When Ru2Ge3 (P-4c2, no. 116) is calculated with r2SCAN shifted to the HSE06 gap, the refractive index at long wavelengths is 4.59, the electronic permittivity is 21.0, the refractive index at 589 nm is 5.22, the birefringence at long wavelengths is 0.239, the birefringence at 589 nm is 0.558 and the onset of direct absorption at 1 per μm is 1.50 eV.
We ran r2SCAN shifted to the HSE06 gap on Tl2Rh2US6 (C2/m, no. 12) and found that its refractive index at long wavelengths is 3.27, its electronic permittivity is 10.7, its refractive index at 589 nm is 3.33, its birefringence at long wavelengths is 0.220, its birefringence at 589 nm is 0.420 and its onset of direct absorption at 1 per μm is 1.36 eV.
When Ba3LaIrO6 (R-3c, no. 167) is calculated with r2SCAN shifted to the HSE06 gap, the refractive index at long wavelengths is 2.14, the electronic permittivity is 4.58, the refractive index at 589 nm is 2.21, the birefringence at long wavelengths is 0.109, the birefringence at 589 nm is 0.127 and the Abbe number is 19.
When KNaMgTe2 (I-4m2) is calculated with r2SCAN+rVV10 shifted to the HSE06 gap, the refractive index at long wavelengths is 2.22, the electronic permittivity is 4.91, the refractive index at 589 nm is 2.39, the birefringence at long wavelengths is 0.045, the birefringence at 589 nm is 0.079 and the onset of direct absorption at 1 per μm is 2.76 eV.
When Bi4O5I2 (P21) is calculated with r2SCAN shifted to the HSE06 gap + SOC, the refractive index at long wavelengths is 2.48, the electronic permittivity is 6.16, the refractive index at 589 nm is 2.68, the birefringence at long wavelengths is 0.072, the birefringence at 589 nm is 0.096 and the onset of direct absorption at 1 per μm is 2.71 eV.
We ran r2SCAN shifted to the HSE06 gap on Rb2NpNb3O12 (R-3m, no. 166) and found that its refractive index at long wavelengths is 2.11, its electronic permittivity is 4.44, its refractive index at 589 nm is 2.20, its birefringence at long wavelengths is 0.048, its birefringence at 589 nm is 0.046 and its onset of direct absorption at 1 per μm is 3.48 eV.
We ran r2SCAN shifted to the HSE06 gap on Na2SrSnS4 (R3c, no. 161) and found that its refractive index at long wavelengths is 2.11, its electronic permittivity is 4.44, its refractive index at 589 nm is 2.20, its birefringence at long wavelengths is 0.035, its birefringence at 589 nm is 0.039 and its Abbe number is 16.
We ran r2SCAN+rVV10 shifted to the HSE06 gap on Rb3KCaCl6 (R-3c) and found that its refractive index at long wavelengths is 1.59, its electronic permittivity is 2.53, its refractive index at 589 nm is 1.61, its birefringence at long wavelengths is 0.006, its birefringence at 589 nm is 0.006 and its Abbe number is 50.
We ran r2SCAN+rVV10 shifted to the HSE06 gap on Sr4N2Cl5 (Immm, no. 71) and found that its refractive index at long wavelengths is 1.86, its electronic permittivity is 3.45, its refractive index at 589 nm is 1.98, its birefringence at long wavelengths is 0.113, its birefringence at 589 nm is 0.337 and its onset of direct absorption at 1 per μm is 2.27 eV.
We ran r2SCAN shifted to the HSE06 gap on Lu2GeO5 (C2/c, no. 15) and found that its refractive index at long wavelengths is 1.84, its electronic permittivity is 3.39, its refractive index at 589 nm is 1.86, its birefringence at long wavelengths is 0.027, its birefringence at 589 nm is 0.028 and its Abbe number is 53.
We ran r2SCAN+rVV10 shifted to the HSE06 gap on SeF (P1, no. 1) and found that its refractive index at long wavelengths is 2.16, its electronic permittivity is 4.67, its refractive index at 589 nm is 2.45, its birefringence at long wavelengths is 0.469, its birefringence at 589 nm is 0.838 and its onset of direct absorption at 1 per μm is 2.26 eV.
When BiZnInF6 (P312, no. 149) is calculated with r2SCAN shifted to the HSE06 gap + SOC, the refractive index at long wavelengths is 1.74, the electronic permittivity is 3.02, the refractive index at 589 nm is 1.80, the birefringence at long wavelengths is 0.029, the birefringence at 589 nm is 0.026 and the Abbe number is 17.
When CeCoPa2O8 (P2/m, no. 10) is calculated with r2SCAN+U shifted to the HSE06 gap, the refractive index at long wavelengths is 2.29, the electronic permittivity is 5.24, the refractive index at 589 nm is 2.38, the birefringence at long wavelengths is 0.048, the birefringence at 589 nm is 0.064 and the Abbe number is 16.
When CsBa2SnS4Cl (I4/mcm, no. 140) is calculated with r2SCAN+rVV10 shifted to the HSE06 gap, the refractive index at long wavelengths is 2.09, the electronic permittivity is 4.39, the refractive index at 589 nm is 2.17, the birefringence at long wavelengths is 0.090, the birefringence at 589 nm is 0.109 and the Abbe number is 19.
We ran r2SCAN+rVV10 shifted to the HSE06 gap on Cs2PuS3 (P2_1/m, no. 11) and found that its refractive index at long wavelengths is 2.28, its electronic permittivity is 5.21, its refractive index at 589 nm is 2.57, its birefringence at long wavelengths is 0.271, its birefringence at 589 nm is 0.540 and its onset of direct absorption at 1 per μm is 1.65 eV.
When NiAsF (P21) is calculated with r2SCAN shifted to the HSE06 gap, the refractive index at long wavelengths is 4.24, the electronic permittivity is 18.0, the refractive index at 589 nm is 4.66, the birefringence at long wavelengths is 1.808, the birefringence at 589 nm is 2.591 and the onset of direct absorption at 1 per μm is 1.09 eV.